{"formula": "cadmium indate (CdIn2O4)", "sg": "#141", "case": "substitutional tungsten impurity at the cadmium site, on 1 of 4 sublattice sites", "xc": "DFT (PBEsol)", "remark": "doubtful: differences from other cells or methods may come from unequal k-meshes, smearings or other settings", "maximum spin magnetic moment on a single atom [Bohr magnetons]": 0.125}
{"formula": "tungsten diarsenide (WAs2)", "sg": "#12", "case": "neutral tungsten-on-arsenic antisite defect (8-fold site), 36-atom supercell", "xc": "r2SCAN meta-GGA", "average outward breathing displacement of the defect's nearest neighbours [Å]": -0.030, "maximum change in position of a host atom [Å]": 0.118}
{"formula": "Ag2InGaSe2Te2", "sg": "C2", "case": "Br substituting for Se, 1 in 8", "xc": "PET-OMat-S (machine-learned potential)", "ΔE_sub [eV]": 0.0}
{"formula": "In3B3P5As", "sg": "#156", "case": "substitutional gallium impurity at the boron site (next to 3 As and 1 P), on 1 of 9 sublattice sites", "xc": "r2SCAN-L", "DOS near E_F (about ±0.4 eV) [states/eV per atom]": 0.077}